Simulation summary

## inward hopping of B atoms at the CoSi<sub>2</sub>(110) surface with Co/Si termination, B coverage 1.2 × 10¹⁴ cm⁻², on-surface → subsurface (to 2.15 Å depth), lowest-energy site for each
RPBE on rescaled rev-vdW-DF2 geometries results
remark: not checked against measurements
E<sub>a</sub> (overall, without ZPE): 0.42 eV